DFT results

We ran r²SCAN+rVV10 on one Au atom on free-standing pristine monolayer 1T-HfS2 (where it lands) (remark: this method missed its lab check) and found that its atom-to-midplane distance of the sheet is 2.02 Å.
When an N atom (in a molecule with no bond to the surface; bonded to 2 C and Si; accepting an H bond from O; one of 2 alike) of intact adsorbed SiH(NMe2)3 on a-SiO<sub>2</sub> functionalized with OH at 4.1 groups/nm² (coverage 0.69 × 10¹⁴ cm⁻²) is calculated with HSE06 ΔSCF on r²SCAN+rVV10 geometries (remark: not checked against measurements; one small patch, and a learned potential made the glass; the surface is metastable, as it has a lower form), the shift in nitrogen 1s binding energy from that of nitrogen bonded to 2 C and Si in tris(dimethylamino)silane vapour is 0.61 eV.